| Compound | Case | Theory | Remark | Rice-Wang change in work of separation per solute atom, solute at its most stable site on either fracture surface (negative if embrittling) [eV] |
|---|---|---|---|---|
| Pd-doped Σ9 (114)[1-10] symmetric tilt grain boundary in bcc Mo | one segregated atom for every 0.84 nm² of boundary | RPBE | only its sign in r2SCAN was checked against measurements | -1.02 |